Computed values

trigonal PbRuTeO6 (space group P312, #149), under an applied pressure of 5 GPa; MACE-MPA-0 (machine-learned potential); volume 14 Å³ per atom
trigonal TaMoS3Te (space group P3m1, #156); r2SCAN+rVV10 (remark: doubtful: it includes the strain energy of another functional's geometry); energy of formation -0.8 eV per atom